r2SCAN predicts that Pd$_{5}$Cu$_{5}$Ag$_{2}$ (P$\bar{1}$) has a states at the Fermi level of 0.31 per eV per atom.

r2SCAN gives NbMoPt6 (Pmm2) a states at the Fermi level of 0.55 per eV per atom.

r2SCAN predicts that LiSr$_{2}$Ge$_{3}$ (Fddd) has a states at the Fermi level of 0.16 per eV per atom.

r2SCAN gives KCu$_{6}$P$_{2}$ (P4/mmm) a states at the Fermi level of 0.33 per eV per atom.

r2SCAN gives Y$_{12}$Co$_{6}$In (Im$\bar{3}$) a states at the Fermi level of 0.73 per eV per atom.

r2SCAN gives Y$_{8}$Pt (P$\bar{6}$2m) a states at the Fermi level of 0.95 per eV per atom.

r2SCAN gives LaFeAl$_{9}$ (P6$_{3}$/mmc) a states at the Fermi level of 0.43 per eV per atom.

r2SCAN gives LaPdPt$_{2}$Ga$_{2}$ (Cmmm) a states at the Fermi level of 0.38 per eV per atom.

r2SCAN+rVV10 predicts that Ba$_{6}$PSe$_{4}$ (Cmcm) has a states at the Fermi level of 0.21 per eV per atom.

r2SCAN gives MoMnFe (Imma) a states at the Fermi level of 0.89 per eV per atom.

r2SCAN gives La4Ni3Cu (Pmm2) a states at the Fermi level of 0.90 per eV per atom.

r2SCAN gives CaNiRuB$_{2}$ (I$\bar{4}$m2) a states at the Fermi level of 0.14 per eV per atom.

r2SCAN gives Li$_{8}$InO$_{6}$ (R$\bar{3}$) a states at the Fermi level of 0.46 per eV per atom.

r2SCAN predicts that PdAuGa$_{2}$ (C2/m) has a states at the Fermi level of 0.37 per eV per atom.

r2SCAN+rVV10 predicts that ZnMn$_{2}$Te$_{4}$ (Fd$\bar{3}$m) has a states at the Fermi level of 0.37 per eV per atom.

r2SCAN predicts that Y2Pd4GaAl3 (P-4m2) has a states at the Fermi level of 0.60 per eV per atom.